DFT results

MoO(PO4) (Cc) by r2SCAN+U → isochoric specific heat at 298 K 0.549 J/(g K)
V2(PO4)3 (P-1) by r2SCAN+U → isochoric specific heat at 298 K 0.698 J/(g K)
ZnLiPSe4 (No. 82) by r2SCAN+rVV10 → isochoric specific heat at 298 K 0.376 J/(g K)
Bi2AgS3Cl (No. 11) by DFT (r2SCAN) → isochoric specific heat at 298 K 0.253 J/(g K)
ordered Mg0.5Hg0.5Se (No. 31) by r2SCAN+rVV10 → isochoric specific heat at 298 K 0.246 J/(g K)
α-NaFeO2-type CeKS2 by r2SCAN+rVV10 → isochoric specific heat at 298 K 0.388 J/(g K)
NiZnF4 (No. 2) by r2SCAN+U → isochoric specific heat at 298 K 0.638 J/(g K)
lithium borocarbide (LiBC) (No. 194) by DFT (r2SCAN) → isochoric specific heat at 298 K 1.32 J/(g K)
PtPdTeO6 (No. 163) by DFT (r2SCAN) → isochoric specific heat at 298 K 0.314 J/(g K)
MnZn4Te4Se (No. 82) by r2SCAN+rVV10 → isochoric specific heat at 298 K 0.264 J/(g K)
HgAg2SiTe2Se2 (No. 5) by r2SCAN+rVV10 → isochoric specific heat at 298 K 0.221 J/(g K)
TiMnIrGe (F-43m) by DFT (r2SCAN) → isochoric specific heat at 298 K 0.247 J/(g K)
AuY3O6 (No. 2) by DFT (r2SCAN) → isochoric specific heat at 298 K 0.355 J/(g K)
HfTiS4 (P2/m) by r2SCAN+rVV10 → isochoric specific heat at 298 K 0.378 J/(g K)
TiRb2TeO6 (No. 146) by DFT (r2SCAN) → isochoric specific heat at 298 K 0.437 J/(g K)
Cs2SeBr4Cl2 (No. 139) by r2SCAN+rVV10 → isochoric specific heat at 298 K 0.297 J/(g K)
Pb3Rb2I8 (No. 12) by r2SCAN+rVV10 → isochoric specific heat at 298 K 0.178 J/(g K)
ytterbium(II) bromide (YbBr2) (No. 60) by r2SCAN+rVV10 → isochoric specific heat at 298 K 0.220 J/(g K)
C12H4F6 (No. 15) by r2SCAN+rVV10 → isochoric specific heat at 298 K 0.951 J/(g K)
calcium titanate (CaTiO3) (No. 14) by DFT (r2SCAN) → isochoric specific heat at 298 K 0.694 J/(g K)
ZrMgSe3 (No. 11) by r2SCAN+rVV10 → isochoric specific heat at 298 K 0.335 J/(g K)
VAlSc2O6 (No. 146) by r2SCAN+U → isochoric specific heat at 298 K 0.694 J/(g K)
cubic cesium hexabromostannate by r2SCAN+rVV10 → isochoric specific heat at 298 K 0.254 J/(g K)
BaCuCO3F2 (No. 57) by DFT (r2SCAN) → isochoric specific heat at 298 K 0.487 J/(g K)